r2SCAN meta-GGA run on Be-Sn co-doped wurtzite GaN with 8.33% Be and 8.33% Sn on the cation sites, no applied stress, one SQS realization with cell contents Ga₄₀Be₄Sn₄N₄₈, uniformly poled (one domain) (remark: not checked against measurements) finished: piezoelectric constant e33 = 0.74 C/m², piezoelectric constant e31 = -0.41 C/m², piezoelectric constant e15 = -0.27 C/m², piezoelectric constant e31,f of a clamped film = -0.59 C/m²
HSE06 hybrid DFT run on Sr-Ti co-doped wurtzite AlN with 25% Sr and 25% Ti on the cation sites, no applied stress, one SQS realization with cell contents Al₂₄Sr₁₂Ti₁₂N₄₈, uniformly poled (one domain) (remark: not checked against measurements) finished: piezoelectric constant e33 = 1.43 C/m², piezoelectric constant e31 = -0.28 C/m², piezoelectric constant e15 = -0.25 C/m², piezoelectric constant e31,f of a clamped film = -0.99 C/m²
DFT-LDA run on Ca-substituted polar orthorhombic HfO₂ with Ca on 3.12% of cation sites and 1.56% of the O sites vacant to compensate it, stress-free, one Hf₃₁CaO₆₃ SQS, monodomain, 1 = long axis, 3 = polarization direction with fluorite as the nonpolar reference (remark: not checked against measurements) finished: piezoelectric constant e33 = -1.36 C/m², piezoelectric constant e31 = -1.05 C/m², piezoelectric constant e32 = -1.35 C/m², piezoelectric constant e15 = -0.13 C/m², piezoelectric constant e24 = 0.66 C/m²
DFT-LDA run on polar orthorhombic (Pca21) ZrO2 with Ba on 3.12% of the cation sites and compensating vacancies on 1.56% of the O sites, (001) film at -1% biaxial strain, one quasi-random Zr31BaO63 cell, single domain, axis 1 the long one and 3 along the polarization as counted from fluorite (remark: not checked against measurements) finished: piezoelectric constant e33 = -1.59 C/m², piezoelectric constant e31 = -0.85 C/m², piezoelectric constant e32 = -1.95 C/m², piezoelectric constant e15 = -0.08 C/m², piezoelectric constant e24 = 0.75 C/m²
r²SCAN+rVV10 run on polar orthorhombic (Pca21) Hf0.5Zr0.5O2 with Ge on 6.25% of the cation sites, (111) film at -2% biaxial strain, one quasi-random Hf15Zr15Ge2O64 cell, single domain, axis 1 the long one and 3 along the polarization as counted from fluorite (remark: not checked against measurements) finished: piezoelectric constant e33 = -2.47 C/m², piezoelectric constant e31 = -2.39 C/m², piezoelectric constant e32 = -2.41 C/m², piezoelectric constant e15 = -0.38 C/m², piezoelectric constant e24 = 0.96 C/m²
DFT-LDA run on Mg-Hf co-doped wurtzite GaN with 12.5% Mg and 12.5% Hf on the cation sites, no applied stress, one SQS realization with cell contents Ga₃₆Mg₆Hf₆N₄₈, uniformly poled (one domain) (remark: not checked against measurements) finished: piezoelectric constant e33 = 1.60 C/m², piezoelectric constant e31 = -0.57 C/m², piezoelectric constant e15 = -0.29 C/m², piezoelectric constant e31,f of a clamped film = -1.25 C/m²
HSE06 hybrid DFT run on Li-Sc co-doped wurtzite ZnO with 4.17% Li and 4.17% Sc on the cation sites, no applied stress, one SQS realization with cell contents Zn₄₄Li₂Sc₂O₄₈, uniformly poled (one domain) (remark: not checked against measurements) finished: piezoelectric constant e33 = 1.23 C/m², piezoelectric constant e31 = -0.56 C/m², piezoelectric constant e15 = -0.41 C/m², piezoelectric constant e31,f of a clamped film = -1.17 C/m²
DFT (PBEsol) run on Nb-doped polar orthorhombic (Pca2_1) Hf₀.₅Zr₀.₅O₂ with Nb on 12.5% of the cation sites and compensating vacancies on 3.12% of the cation sites, stress-free, one Zr₁₄Hf₁₃Nb₄O₆₄ SQS, monodomain, 1 = long axis, 3 = polarization direction with fluorite as the nonpolar reference (remark: not checked against measurements) finished: piezoelectric constant e33 = -1.85 C/m², piezoelectric constant e31 = -2.40 C/m², piezoelectric constant e32 = -2.22 C/m², piezoelectric constant e15 = -0.33 C/m², piezoelectric constant e24 = 0.46 C/m²
r²SCAN+rVV10 run on Ba-substituted polar orthorhombic Hf₀.₅Zr₀.₅O₂ with Ba on 3.12% of cation sites and 1.56% of the O sites vacant to compensate it, (111) layer strained biaxially by -1%, random alloy modelled by a single Zr₁₆Hf₁₅BaO₆₃ SQS, no domain walls, long axis as 1 and polarization direction as 3, fluorite taken as the nonpolar reference (remark: not checked against measurements) finished: piezoelectric constant e33 = -1.78 C/m², piezoelectric constant e31 = -1.39 C/m², piezoelectric constant e32 = -1.87 C/m², piezoelectric constant e15 = -0.20 C/m², piezoelectric constant e24 = 0.62 C/m²
r²SCAN+rVV10 run on wurtzite AlN with 8.33% Sc on the cation sublattice, (0001) film, +3% epitaxial strain, one Al₄₄Sc₄N₄₈ SQS supercell, single-domain state (remark: not checked against measurements) finished: piezoelectric constant e33 = 2.49 C/m², piezoelectric constant e31 = -0.50 C/m², piezoelectric constant e15 = -0.10 C/m², piezoelectric constant e31,f of a clamped film = -1.65 C/m²
HSE06 hybrid DFT run on Na-Al co-doped wurtzite ZnO with 8.33% Na and 8.33% Al on the cation sites, no applied stress, one SQS realization with cell contents Zn₄₀Na₄Al₄O₄₈, uniformly poled (one domain) (remark: not checked against measurements) finished: piezoelectric constant e33 = 1.11 C/m², piezoelectric constant e31 = -0.47 C/m², piezoelectric constant e15 = -0.39 C/m², piezoelectric constant e31,f of a clamped film = -1.03 C/m²
DFT-LDA run on ZnO:S (wurtzite, 2.08% of anion sites substituted), Zn₄₈O₄₇S supercell, zero stress, monodomain (remark: not checked against measurements) finished: piezoelectric constant e33 = 1.30 C/m², piezoelectric constant e31 = -0.67 C/m², piezoelectric constant e15 = -0.52 C/m², piezoelectric constant e31,f of a clamped film = -1.34 C/m²
DFT (PBEsol) run on Y-substituted polar orthorhombic ZrO₂ with Y on 6.25% of cation sites and 1.56% of the O sites vacant to compensate it, (111) layer strained biaxially by -3%, random alloy modelled by a single Zr₃₀Y₂O₆₃ SQS, no domain walls, long axis as 1 and polarization direction as 3, fluorite taken as the nonpolar reference (remark: not checked against measurements) finished: piezoelectric constant e33 = -2.75 C/m², piezoelectric constant e31 = 0.02 C/m², piezoelectric constant e32 = -2.40 C/m², piezoelectric constant e15 = 0.09 C/m², piezoelectric constant e24 = 1.03 C/m²
DFT-LDA run on Gd-substituted polar orthorhombic ZrO₂ with Gd on 6.25% of cation sites and 1.56% of the O sites vacant to compensate it, (001) layer strained biaxially by -2%, random alloy modelled by a single Zr₃₀Gd₂O₆₃ SQS, no domain walls, long axis as 1 and polarization direction as 3, fluorite taken as the nonpolar reference (remark: not checked against measurements; the polar phase is strongly distorted; functionals disagree widely) finished: piezoelectric constant e33 = 2.37 C/m²
r²SCAN+rVV10 run on polar orthorhombic (Pca21) HfO2 with Sn on 3.12% of the cation sites and uncompensated vacancies on 1.56% of the O sites, stress-free, one quasi-random Hf31SnO63 cell, single domain, axis 1 the long one and 3 along the polarization as counted from fluorite (remark: not checked against measurements) finished: piezoelectric constant e33 = -1.31 C/m², piezoelectric constant e31 = -1.64 C/m², piezoelectric constant e32 = -1.56 C/m², piezoelectric constant e15 = -0.27 C/m², piezoelectric constant e24 = 0.62 C/m²
HSE06 hybrid DFT run on wurtzite AlN with 33.3% Yb on the cation sublattice, no applied stress, one SQS realization with cell contents Al₃₂Yb₁₆N₄₈, uniformly poled (one domain) (remark: not checked against measurements) finished: piezoelectric constant e33 = 2.18 C/m², piezoelectric constant e31 = -0.76 C/m², piezoelectric constant e15 = -0.33 C/m², piezoelectric constant e31,f of a clamped film = -1.97 C/m²